Calculated properties

| Crystal | Case | Method | Remark | Result |
|---|---|---|---|---|
| free-standing HfO2 slab (parent phase: polar orthorhombic Pca21, orientation: (011), cation layers: 8) | polar axis c, with 1 × (F⁻ added on the positive face and O replaced by F on the negative face) per 37 Å² cell | one-shot HSE06 on r2SCAN+rVV10 orbitals and geometries | not checked against measurements; the k-mesh can miss a band edge | ionization potential (IP) on the positive-polarization side 8.97 eV; ionization energy (IE) at the face with negative polarization charge 6.89 eV; EA (positive polar face) 3.51 eV; P− surface electron affinity 1.43 eV; calculated energy gap (counting any surface states) 5.46 eV |
| vacuum-separated ZrO2 (110) slab containing 12 cation layers and constructed from the monoclinic structure (space group P21/c) | bare | r2SCAN+rVV10 | not checked against measurements; the k-mesh can miss a band edge | ionisation energy (mean of both faces) 6.04 eV; mean electron affinity of the two faces 1.89 eV; calculated energy gap (counting any surface states) 4.15 eV |
| T-phase (P42/nmc) Hf0.5Zr0.5O2 (001) film with 6 layers of metal ions and vacuum on both sides | indexed on a 3.6 × 3.6 × 5.2 Å cell, Hf and Zr in alternate planes, 1×2 cell, bare | one-shot HSE06 on r2SCAN+rVV10 orbitals and geometries | this method missed its lab check; it may have no barrier to the lower form; only metastable; the k-mesh can miss a band edge | ionization energy (IE) from the bulk VBM to the mean vacuum level of the two faces 8.93 eV |